r²SCAN run on Ge vacancy close to the interface of a Si0.5Ge0.5 epilayer pseudomorphically strained to Si(001), 3.5 Å into Si0.5Ge0.5 from interface 1, local environment 2 Ge + 2 Si (remark: one site in one model; the same calculation in HSE06 missed its lab check) finished: thermodynamic charge-state transition energy (-1/-2) from the valence band top of Si0.5Ge0.5 = 0.20 eV